{"formula": "In₃Ga₃P₄Sb₂", "sg": "P3m1, #156", "case": "using the In₃Ga₃As₄Sb₂ cell parameters", "xc": "r²SCAN", "lowest zone-centre optic mode frequency (negative when imaginary) [1/cm]": 30.09}
{"formula": "ordered CdS₀.₂₅Se₀.₅Te₀.₂₅", "sg": "I4̄2m, #121", "xc": "GGA-PBEsol", "lowest zone-centre optic mode frequency (negative when imaginary) [1/cm]": 40.35}